Simulation summary

Q: What does TASK give for UBi2 in P4/nmm, no. 129 (remark: not the ground state)?
A: The net spin moment is 0.74 Bohr magnetons per atom.

Task: estimate the DFT-PBEsol result for MnCo7 in P-6m2 (remark: doubtful; without LO-TO splitting).
Answer: highest-frequency Γ mode without LO–TO splitting 315 cm^-1

Q: What does DFT-r2SCAN give for La2SbSe in R-3m, no. 166?
A: The density of states N(E) averaged over approximately EF ± 0.4 eV is 0.446 states/eV per atom.

Task: estimate the rVV10 result for C4Cl6Ge2O4Ru in P2_1/c, no. 14 (external pressure of 3 GPa) (remark: doubtful).
Answer: reciprocal of the direction-averaged inverse hole effective mass 3.535 m₀

Task: estimate the HSEsol result for V2FeIr9 in P4/mmm, no. 123 (remark: not the ground state).
Answer: calculated energy band gap 0.00 eV

Task: estimate the DFT-HSE06 result for Cu2HgSiS2TeSe in P1 (-4.5% biaxial strain in the (001) plane, other dimensions held).
Answer: calculated energy band gap 1.53 eV

Q: What does PET-OMat-S (machine-learned potential) give for La2TaPt4Si3 in P-4m2 (on the lattice of Ca2TaPt4Si3)?
A: The elastic stiffness coefficient c44 is 79.85 GPa, the Voigt-Reuss-Hill Poisson ratio ν_VRH is 0.362, the vL (polycrystal) is 4.492 km s⁻¹, the polycrystalline transverse sound velocity is 2.089 km s⁻¹ and the Debye temperature derived from elastic moduli is 265.9 K.

Task: estimate the rev-vdW-DF2 result for NbSe2 in Pa-3.
Answer: polycrystalline transverse sound velocity 2.085 km s⁻¹ and Debye temperature derived from elastic moduli 251.4 K
Measurements on NbSe2 (P63/mmc) find a Debye temperature of 210 K.

Task: estimate the AM05 result for CsRbIrCl4Br2 in I-4m2, no. 119 (+1.2% (001) biaxial strain).
Answer: degree of spin polarisation around EF -62.82 % and largest on-site spin moment 0.572 Bohr magnetons

Q: What does WC give for A15 Mo3Pt in Pm-3n?
A: The calculated energy band gap is 0.00 eV.
When Mo3Pt (Pm-3n) is measured, the band gap is 0 eV (A15, a metal, no gap).

Q: What does PBEsol+DMFT give for MnFe5Ga4 in P4/mmm, no. 123 (strained +1.12% in shear between [100] and [001])?
A: The maximum PM-phase persistent d-shell moment is 2.225 Bohr magnetons and the largest instantaneous d-shell moment m_inst is 2.773 Bohr magnetons.

Q: What does DD-r²SCANH give for NaH6PO6 in P212121 (at 2.5 GPa)?
A: The calculated energy band gap is 10.48 eV.

Task: estimate the DFT-r2SCAN result for Mg4Zn4S7Se in P3m1, no. 156.
Answer: reciprocal of the direction-averaged inverse hole effective mass 0.699 m₀

Task: estimate the MACE-MPA-0 (machine-learned potential) result for ZnAl4As4Te in R3m, no. 160.
Answer: formation energy -0.46 eV/atom

Q: What does DFT-r2SCAN give for ScV2O6 in C2/m, no. 12?
A: The unit-cell parameter a is 10.04 angstrom, the lattice parameter b is 3.452 angstrom, the c-axis length is 7.038 angstrom, the ρ is 3.350 g/cc, the average nearest-neighbor distance is 1.779 angstrom and the angle β between the conventional lattice vectors a and c is 99.30 degrees.

Task: estimate the DFT-r2SCAN result for In2AlSb2As in Cm, no. 8.
Answer: formation energy -0.31 eV/atom